Calculated properties

With r²SCAN, we obtain for Ir₂Ru (space group Immm, no. 71) an electronic DOS in a window of about ±0.4 eV centered on the Fermi energy of 0.867 states/eV per atom. With BEEF-vdW, we obtain for the Mo_Ta⁰ defect in MoN₃Ta₂ (space group P6̄m2, no. 187) (24 atoms/cell) an electronic DOS in a window of about ±0.4 eV centered on the Fermi energy of 0.392 states/eV per atom.